DFT results

* WC (P-6m2), Mn on W's site: optB86b-vdW on r2SCAN geometries (remark: not checked against measurements) E_sol(Mn), μ_Mn = E_bulk(Mn), μ_W = E_bulk(W) 1.09 eV
* a-SiO2 of ordinary density, built by bond switching, containing one interstitial Cu atom, q = 0, average of the lowest-energy sites of the cells: r2SCAN (remark: not checked against measurements; the glass is a bond-switching model) E_sol vs. bulk Cu 3.57 eV, solution energy (atomic Cu reference) -0.33 eV
* porous organosilicate glass (SiCOH) with a CH3:Si ratio of 2:3 (Si27C18O45H54 model), one HCl molecule, at the minimum-energy site of one simulation cell, centre 3.08 Å from the closest atom of the guest-free glass, closest contact H···O = 1.89 Å: r2SCAN on r2SCAN+rVV10 geometries (remark: not checked against measurements; the glass is a bond-switching model) energy of solution from the gas phase (negative if energetically favourable) -0.25 eV
* W2C (P-31m), Ni on W's site, rich limits set by the pure elements or spontaneous vacancies, ignoring other compounds: PBEsol on r2SCAN geometries (remark: not checked against measurements) E_sol(Ni), W-rich, μ_Ni = E_bulk(Ni) 0.68 eV, E_sol(Ni), C-rich, μ_Ni = E_bulk(Ni) 0.58 eV
* a-SiCN:H (39 at.% H, Si36N22C28H54), one H2O molecule, at the minimum-energy site of one simulation cell, centre 2.17 Å from the closest atom of the guest-free glass, closest contact H···N = 1.88 Å: PBE0-D3(BJ) on r2SCAN+rVV10 geometries (remark: not checked against measurements; the glass is a bond-switching model; for the intact gas, which may also react with the glass) energy of solution from the gas phase (negative if energetically favourable) -0.68 eV
* Co atom inserted into amorphous HfO2, +3 charge state, Fermi level at the middle of the gap, averaged over supercells using the most stable site in each: r2SCAN+rVV10 on r2SCAN geometries (remark: not checked against measurements; a learned potential made the glass) E_sol vs. bulk Co 1.90 eV, solution energy (atomic Co reference) -2.99 eV
* cobalt monosilicide (#198), C bound to the Si vacancy, C neighboring 7 Co, incl. Si vacancy formation, μ_C from CH4 with H2 as product, μ_Si from pure Si: PBEsol on rescaled r2SCAN geometries (remark: not checked against measurements) heat of solution without zero-point correction 5.38 eV, solution energy including r2SCAN zero-point energy 4.80 eV
* Sb dissolved interstitially in a-SiCN:H with 39% H, q = 0, average of the lowest-energy sites of the cells: r2SCAN (remark: not checked against measurements; the glass is a bond-switching model; the glass settled further in some cells) E_sol vs. bulk Sb 1.40 eV, solution energy (atomic Sb reference) -1.14 eV